Computed values

- N dangling bond bonded to three Ga, close to the interface of Si3N4 on polar GaN faces, 0.9 Å into the GaN from interface 2, the N face, (000-1), of GaN against Si3N4, total charge 0, reaction: N• + H2 → N-H + H: HISS (remark: one path at one site in one model; not checked against measurements) ΔE(∞), reactants and products each at infinite separation -0.30 eV
- a Si dangling bond (backed by three Si) near the interface of HfO2 on Si(001), 0.7 Å into the Si from interface 2, the lower (001) face of Si against HfO2, total charge 0, reaction: Si• + HCl → Si-Cl + H: LC-ωPBE (remark: one path at one site in one model; the bonds that change differ from those named; an end point may not be fully relaxed; not checked against measurements) ΔE(∞), reactants and products each at infinite separation 0.15 eV
- SiO2 on Si(001) (model 3), Si dangling bond (backed by three Si, a centre of the Pb family) near the interface, 0.9 Å into the Si from interface 1, total charge 0, reaction: Si• + H2 → Si-H + H: RPBE (remark: one path at one site in one model; the same calculation in HSE06 missed its lab check) ΔE(∞), reactants and products each at infinite separation 1.31 eV
- Ge DB (Si3≡Ge•) near the relaxed-Si0.75Ge0.25(001)/SiO2 interface, 0.5 Å into the Si0.75Ge0.25 from interface 2, total charge 0, reaction: Ge• + HCl → Ge-Cl + H: r2SCAN (remark: one path at one site in one model; not checked against measurements) ΔE(∞), reactants and products each at infinite separation 1.30 eV
- Si dangling-bond defect of the Si_2O≡Si type near the interface of Al2O3 on Si(001), 0.6 Å into the Si from interface 2, the lower (001) face of Si against Al2O3, total charge 0, reaction: Si• + HF → Si-F + H: r2SCAN (remark: one path at one site in one model; an end point may not be fully relaxed; not checked against measurements) ΔE(∞), reactants and products each at infinite separation -0.20 eV